{"formula": "ZnNi2CaSr", "sg": "Imm2", "xc": "DFT-r2SCAN", "D(E) averaged from about 0.2 eV below to about 0.2 eV above EF [states/eV per atom]": 0.525}
{"formula": "VHfCa2N4", "sg": "P2/m", "xc": "DFT-HSE06", "remark": "doubtful: a missing or small moment may come from starting with too little spin, or none", "D(E) averaged from about 0.2 eV below to about 0.2 eV above EF [states/eV per atom]": 0.205}